## La$_{2}$Lu$_{2}$SiGeO (Cmmm)
DFT (r2SCAN) results
volume: 23.2 Å³/atom